DFT results

With r2SCAN on r2SCAN+rVV10 geometries, we obtain for a freestanding HfO2 membrane with (001) faces and 4 cation layers, derived from the polar oIII polymorph (Pca2_1) (polar axis c, with 2 H2O taken up on each face per 26 Å² cell) (remark: not checked against measurements; it may have no barrier to the lower form; sensitive to the arrangement of H; only metastable) a vacuum level of the positively polarized surface relative to the negatively polarized surface of -0.72 eV.
With r2SCAN on r2SCAN+rVV10 geometries, we obtain for a freestanding Hf0.5Zr0.5O2 membrane with (011) faces and 8 cation layers, derived from the polar oIII polymorph (Pca2_1) (polar axis c, Hf and Zr in alternate planes, with 1 × (O replaced by NH) on each face per 37 Å² cell, faces named by its polarization as cut) (remark: not checked against measurements; the film left that phase as it relaxed, and what it became depends on the search; sensitive to the arrangement of H) a vacuum level of the positively polarized surface relative to the negatively polarized surface of -0.03 eV.